DFT results

Compound  Space group  Case  Theory  Remark  Result
hydroxylated α-phase Al2O3(0001) at 15.3 bridging OH per nm²  -  reaction O-H* + AlH3(NMe3) → O-AlH2(NMe3)* + H2 (first ligand exchange), 1.37 nm² cell  transition-state theory on RPBE//r2SCAN+rVV10  r2SCAN+rVV10 missed its lab check on barriers; a higher saddle may lie on the way  base-10 log of the elementary-step rate constant, in s⁻¹, from the adsorbed initial state at 100 °C 4.1; base-10 log of the elementary-step rate constant, in s⁻¹, from the adsorbed initial state at 200 °C 5.9; base-10 log of the elementary-step rate constant, in s⁻¹, from the adsorbed initial state at 300 °C 7.1; base-10 log of the elementary-step rate constant, in s⁻¹, from the adsorbed initial state at 400 °C 7.9
yttrium-doped HfO2 in the polar Pca2_1 phase, Y on 6.25% of cation sites with compensating V_O on 1.56% of O sites  -  clamped to the polar phase's (001) plane at -3% biaxial strain, in its own lowest orientation, one quasi-random Hf30Y2O63 cell  r2SCAN+rVV10  -  V/N_cation 32.95 Å^3; σ_∥ (mean in-plane stress, tensile positive) -5.3 GPa
bare Ge(100), with buckled dimers (p(2×2))  -  C atom (bonded to 3 H and C) of intact adsorbed Pt(MeCp)Me3, coverage 0.78 per nm²  HSE06 ΔSCF on r2SCAN+rVV10 geometries  its lab check passed, but had no case like this; partly dissociated, with a bond stretched by over 18%; at best metastable, as a reacted form is lower  BE(C 1s) relative to E_vac of the surface prior to adsorption (single-line experimental calibration) 289.82 eV
wurtzite BeO  P63mc  F on O's site next to F on O's site, charge -2, atom: Be with 2 O at 1.74 to 1.83 Å, 2 Be at 2.05 to 2.20 Å and 1 F at 2.12 Å, 1.2 Å from the defect  r2SCAN meta-GGA  leaves out electrons in basins with no nucleus  net Bader charge on Be in the ground state 1.56 e; Be Bader charge variation ΔQ with respect to the perfect lattice -0.16 e
ZnTe  -  N_Te, charge -1, no free-carrier scattering, 1e20 defects/cm³  HSE06 (partly with r2SCAN force constants) + T-matrix and Boltzmann transport  the same calculation in r2SCAN missed its lab check on dopants that give free carriers; the defect's scattering is probably a little low  decrease in the lattice contribution to the thermal conductivity at 300 K 31 %; thermal resistivity increment ΔW (300 K) 25 m K/kW
metal-insulator-metal stack of monoclinic (010) ZrO2 with (001) TiN electrodes and an additional oxygen dose of 5.5 × 10¹⁴ atoms/cm²  -  added O atom (bonded to 5 Ti at 2.07 to 2.31 Å; in the electrode's outer plane) at O on N's site (in the electrode's outer plane) in a stack  r2SCAN meta-GGA  one small model of the interface  ground-state net Bader charge on the oxygen atom -1.36 e
Nb(110) (clean surface)  -  ordered monolayer of the thiol C12H26S (R-SH → RS* + ½ H2, R = dodecyl), 3.72 molecules per nm², 2 per cell  optB88-vdW on rev-vdW-DF2 geometries  this kind of calculation missed its lab check; such changes were mostly too negative; noisy by about 0.05 eV  overlayer-induced change in work function ΔW -1.87 eV
amorphous Ga-Zn-O with Ga:Zn = 1:2  -  O atom (bonded to 1 Ga and 2 Zn at 1.84 to 1.94 Å) (the higher in coupling of 2 such), defect-free, quenched sample 5  r2SCAN with semicore states  such values missed their lab check; a learned potential made the glass  C_Q(¹⁷O) 5.36 MHz
addition reaction Rh(acac)(g) + H2S(g) → RhH(acac)(SH)(g)  -  acac: acetylacetonate  ωB97M-V//ωB97X-D3(BJ)  -  Eckart tunneling correction factor for the highest transition state on the singlet pathway at 100 °C 1; Eckart tunneling correction factor for the highest transition state on the singlet pathway at 200 °C 1; Eckart tunneling correction factor for the highest transition state on the singlet pathway at 300 °C 1; Eckart tunneling correction factor for the highest transition state on the singlet pathway at 400 °C 1
glassy Ga2O3  -  Ga atom (bonded to 4 O; 3.48 Å from the defect) at an O vacancy (charge 0; the missing O was bonded to 3 Ga; nearest metals Ga at 1.6 Å, Ga at 1.7 Å, Ga at 1.8 Å, Ga at 3.2 Å and Ga at 3.4 Å)  LAK on r2SCAN geometries  such values missed their lab check; a learned potential made the glass  ⁷¹Ga NMR quadrupolar coupling parameter C_Q -14.0 MHz
bond-breaking step that turns adsorbed CH3CCH into adsorbed CH2CCH plus hydrogen adatom on Hf/N-terminated HfN(100)  -  -  rev-vdW-DF2  this method missed its lab check  E_a from the adsorbed reactant 1.13 eV; transition-state energy relative to the gas-phase reactant -0.52 eV
the reaction CH3CCHC(CH3)O* → CH3CCHCCH3* + O* on Co/Si-terminated CoSi2(110)  -  -  harmonic transition-state theory on r2SCAN+rVV10//rev-vdW-DF2  the same calculation in rev-vdW-DF2 missed its lab check on barriers  log10 of the forward rate coefficient in s⁻¹ at 200 °C 6.1; log10 of the forward rate coefficient in s⁻¹ at 300 °C 7.3; log10 of the forward rate coefficient in s⁻¹ at 400 °C 8.1; log10 of the reverse reaction rate per site in s⁻¹ at unit coverages and 300 °C -7.6
hexagonal La2O3  -  V_O-Zr_La complex, charge +2, spin 1/2, on the O site with 4 La at a mean 2.39 Å, about C3v symmetry, nucleus: La with 7 O at 2.35 to 2.79 Å, 3.72 Å from the atom with the most spin  HSE06 hybrid DFT  hardly checked against measurements for such a metal; the orbital term is left out, and may be large; the isotropic part lacks core polarization  ¹³⁹La A-tensor principal component (smallest in magnitude) 33.5 MHz; lanthanum-139 principal hyperfine constant A_2 (second largest in magnitude) 33.5 MHz; largest-magnitude principal value of the ¹³⁹La hyperfine tensor 43.8 MHz
Si2N2O-on-silicon system with (001) substrate orientation  -  N atom (bonded to 1 H at 1.03 Å and 3 Si at 1.83 to 1.93 Å; 4.6 Å from the defect's centre; 4.7 Å into the amorphous Si2N2O from the other interface) at an O vacancy (charge +2; 2.8 Å into the amorphous Si2N2O from the interface) in a stack  PBEsol ΔSCF on HSE06 geometries  atoms' shifts narrowly missed their lab check; one small model of the interface  N 1s BE shift vs. the same atom without the defect 2.30 eV; initial-state component of the N 1s CLS vs. the same atom in the defect-free cell 2.52 eV; ΔE_B^final(N 1s), screening term only, vs. the same atom without the defect -0.22 eV
monoclinic ZrO2  -  V_O-Ta_Zr complex, charge -1, on the O site with 4 Zr at 2.15 to 2.27 Å, atom: O with 1 Ta at 2.01 Å and 2 Zr at 2.05 to 2.10 Å, 2.0 Å from the defect  HSE06 ΔSCF on r2SCAN geometries  such values missed their lab check  O 1s XPS chemical shift vs. the equivalent site in the defect-free crystal 0.07 eV; O 1s core-level binding energy shift relative to the average over O sites in the perfect crystal -0.18 eV
GeSe with an amorphous structure  -  reaction Ge-Se + NH3 → Ge-NH2 + H-Se of one molecule with one Ge-Se bond, at one 2.4 Å bond picked as typical, with the attacked Ge bonded to 2 Se and 2 Ge, and the leaving Se to 2 Ge at an angle of 94° to the bond  r2SCAN+rVV10  this method missed its lab check on reaction energies; a learned potential made the glass; other bonds change too  energy change on reaction, starting from the free gas and the gas-free glass (negative when favoured) 1.23 eV
clean MgO(100) slab  -  surface O atom (bonded to 5 Mg, and to Si of the adsorbate; 0.1 Å above the adsorbate-free surface's top heavy atom) beside intact adsorbed SiH2(NEt2)2, coverage 0.57 per nm²  r2SCAN ΔSCF on r2SCAN+rVV10 geometries  its lab check passed, but had no case like this  BE(O 1s) relative to E_vac of the surface prior to adsorption (single-line experimental calibration) 535.18 eV; O 1s relative binding energy (substrate line set to zero) 1.31 eV; O 1s XPS shift due to initial-state effects, measured from the substrate's own peak 1.38 eV; final-state contribution to the O 1s core-level shift relative to the substrate peak -0.07 eV
amorphous In-Ga-O with In:Ga = 3:1  -  O atom (bonded to 4 In; 2.60 Å from the defect) at an O vacancy (charge 0; the missing O was bonded to 4 In; nearest metals In at 1.8 Å, In at 2.0 Å, In at 2.4 Å, In at 2.6 Å and In at 3.3 Å)  r2SCAN meta-GGA  such values missed their lab check; a learned potential made the glass; it may ionize in a larger cell  C_Q(¹⁷O) -2.29 MHz; EFG asymmetry parameter η 0.29
wurtzite GaN co-doped with Li (4.17% of cation sites) and Ta (4.17% of cation sites)  -  stress-free, one quasi-random Ga44Li2Ta2N48 cell, single domain  DFT-LDA  the same calculation in r2SCAN+rVV10 missed its lab check  piezoelectric tensor component d33 3.4 pm/V; piezoelectric tensor component d31 -1.7 pm/V; piezoelectric tensor component d15 -3.4 pm/V; effective piezoelectric coefficient d33,f of a clamped film along c 2.50 pm/V
Ge dangling bond backed by two Si and one Ge near the interface of SiO2 on relaxed Si0.75Ge0.25(001)  -  1.4 Å into the Si0.75Ge0.25 from interface 1, total charge 0, reaction: Ge• + H2O → Ge-OH + H  r2SCAN+rVV10  one path at one site in one model; the released atom ends up bonded, not free; not checked against measurements  energy of the initial state with respect to the neutral dangling bond plus free H2O -0.13 eV
reaction Zr(N(CH3)2)4* → Zr(CH3NCH2)(N(CH3)2)3* + H* on Al-terminated D023-ZrAl3(110)  -  -  RPBE//rev-vdW-DF2  the barrier may be too low, as DFT didn't follow the whole path  E_a from the adsorbed reactant 0.92 eV; transition-state energy relative to the gas-phase reactant 0.75 eV
the aqueous cleavage of the Sc-O bond of Sc(OH)2(H2O)-OSi(OH)3 (a cluster model of a silicate of Sc) by HCl  -  3 further explicit waters, etchant at 1 mol/L, its parts already together, an alternative to the lowest path found, a path on which the metal first binds the new group  PBE0-D3(BJ)/SMD//B3LYP-D4  this method missed its lab check; the metal has fewer neighbors than in many solids, so may react far more easily than its film; the metal may hold too few waters; ωB97M-V's barriers on metals are below measured ones; forms with a further bridge, which can be much lower, were left out  activation free energy at 25 °C (largest rise from the reactants or any earlier minimum) 62.5 kJ mol⁻¹
bare (0001)-oriented β-Si3N4 surface  -  band of the antisymmetric Si-N stretch of N bonded to three Si (mixed with the skeletal bend at Si bonded to three C and N; the higher in wavenumber of 2 such; one mode per cell) at the reacting site after the step SiMe3(NMe2) → SiMe3* + NMe2*, 1.5 nm² cell  DFT (PBEsol)  not checked against measurements; the product may have lower forms  IR intensity per cell with the field normal to the surface 5.4 km/mol
amorphous Ga-Zn-O with Ga:Zn = 5:1  -  Ga atom (with a share of the trapped electrons; neighbours O at 1.84, 1.92 and 1.98 Å; nearest metal Ga at 2.40 Å; 1.66 Å from the defect) at an O vacancy holding one H (charge -1; as H on metal; the missing O was bonded to 3 Ga; nearest metals Ga at 1.6 Å, Ga at 1.7 Å, Ga at 2.1 Å, Ga at 3.2 Å and Ga at 3.6 Å)  r2SCAN meta-GGA  such values missed their lab check; a learned potential made the glass; metals trap two of the electrons  ⁷¹Ga NMR quadrupolar coupling parameter C_Q -27.6 MHz; EFG asymmetry parameter η 0.65
added Fe atom in a-HfO2  -  charge +3, mean over cells' lowest sites  r2SCAN meta-GGA  a learned potential made the glass  QTAIM charge of Fe 1.79 e; total spin magnetic moment 5 Bohr magnetons
adsorbate-free W (110) facet  -  surface W atom (bonded to 10 W, and to Si of the adsorbate; 0.1 Å above the adsorbate-free surface's top heavy atom; one of 3 alike) beside reacted SiCl2 (split into ClSi (on W) and Cl (on W)), coverage 0.88 per nm²  r2SCAN on r2SCAN+rVV10 geometries  other products may be lower  net Bader charge of the tungsten atom in the ground state 0.10 e; Q_Bader of W (final state, incl. core-hole charge) -0.48 e; peak-to-peak variation of the initial-state tungsten 4f7/2 shift among like atoms 0.33 eV
Si(100)-2×1 saturated with coadsorbed OH and H (one pair per dimer, all OH on one side of the row)  -  reaction O-H* + Si2Cl6 → O-Si(SiCl3)Cl2* + HCl (first ligand exchange; SiCl3 = trichlorosilyl), 1.18 nm² cell  HSE06-D3(BJ)//r2SCAN+rVV10 with a ωB97M-V cluster correction  r2SCAN+rVV10 missed its lab check on barriers; a higher saddle may lie on the way; a lower path may exist  energy barrier relative to the adsorbed reactants 0.53 eV; saddle-point energy relative to the reactant asymptote -0.24 eV; reverse activation energy relative to the adsorbed products 0.70 eV; overall barrier for reaction and desorption, taken as the largest uphill energy difference from any earlier to any later state 0.53 eV
NiF2(110)  -  reaction Ni* + 2 F* + Zn(C2H5)2(g) → Ni vacancy + NiF(C2H5)(g) + ZnF(C2H5)(g) at a top Ni atom (originally bonded to 5 F), 1.20 nm² cell  r2SCAN+rVV10  this method missed its lab check on which materials etch; another spin state is close in energy  overall reaction energy per removed atom 5.48 eV
glassy InGaZnO4  -  In atom (neighbours O at 2.05, 2.08, 2.13, 2.15 and 2.20 Å; nearest metal Zn at 2.98 Å; 3.14 Å from the defect) at an O vacancy holding one H (charge 0; as H on metal; the missing O was bonded to 1 In, 1 Ga and 2 Zn; nearest metals Zn at 2.0 Å, Zn at 2.0 Å, Ga at 2.5 Å, In at 2.6 Å and Ga at 3.3 Å)  r2SCAN meta-GGA  a learned potential made the glass; this form is never the stable one in HSE06  atomic s spin population ρ_s in the PAW sphere 0.002 electrons; n_p↑ − n_p↓ within the atomic PAW sphere 0.002 electrons; spin-up minus spin-down d occupation in the atom's PAW sphere 0.002 electrons
added Mo atom in a-La2Si2O7  -  charge +2, Fermi level at mid-gap, mean over cells' lowest sites  r2SCAN meta-GGA  not checked against measurements; a learned potential made the glass  insertion energy relative to bulk Mo 1.52 eV; solution energy relative to a free Mo atom -4.10 eV
reactant complex of the gas-phase protolysis Ti(CH3CH(CH3)O)4 + HCl → Ti(CH3CH(CH3)O)3Cl + CH3CH(CH3)OH  -  singlet  PW6B95-D3(BJ)//ωB97X-D3(BJ)  not checked against measurements  H − H(separated reactants) at 298 K -34.7 kJ mol⁻¹
reaction Al(CH3)2Cl* → Al(CH3)2* + Cl* on Al/Rh-terminated RhAl(110) precovered with 5.9 Cl per nm²  -  1.01 nm² cell  r2SCAN+rVV10//rev-vdW-DF2  the same calculation in rev-vdW-DF2 missed its lab check on clean surfaces' barriers; only an estimate, as no saddle converged  transition-state energy relative to the gas-phase reactant -0.38 eV; TS energy shift, covered minus clean surface, gas-referenced 1.45 eV